Calculated properties

Calculations on CsCa2Cr2H11 (I4/mmm) with r2SCAN yield a DOS effective mass md* of the conduction band of 1.7 m_0, a Nc at room temperature of 5.4e+19 cm^-3, a splitting between the lowest CB and the next like-spin CB of 0.27 eV, a hole effective mass of 12 m_0, a hole density-of-states effective mass of 23 m_0 and a 300 K effective density of valence-band states NV of 2.8e+21 cm^-3.

Calculations on KCuAsO4 (I-4) with r2SCAN yield a DOS effective mass md* of the conduction band of 17 m_0, a Nc at room temperature of 1.8e+21 cm^-3, a splitting between the lowest CB and the next like-spin CB of 2.82 eV, an energy of the opposite-spin conduction band minimum above the CBM of 2.07 eV, a hole effective mass of 6.8 m_0 and a hole density-of-states effective mass of 10 m_0.

Calculations on Rb3Sc2TiSe6 (C2/m) with r2SCAN+rVV10 yield a DOS effective mass md* of the conduction band of 1.2 m_0, a Nc at room temperature of 3.3e+19 cm^-3, a splitting between the lowest CB and the next like-spin CB of 0.00 eV, an energy of the opposite-spin conduction band minimum above the CBM of 0.22 eV, a hole effective mass of 3.9 m_0 and a hole density-of-states effective mass of 3.1 m_0.

Calculations on Mg30CoNbO32 (P4/mmm) with r2SCAN+U yield a DOS effective mass md* of the conduction band of 8.3 m_0, a Nc at room temperature of 5.9e+20 cm^-3, a splitting between the lowest CB and the next like-spin CB of 1.08 eV, an energy of the opposite-spin conduction band minimum above the CBM of 0.84 eV, a hole density-of-states effective mass of 18 m_0 and a 300 K effective density of valence-band states NV of 1.9e+21 cm^-3.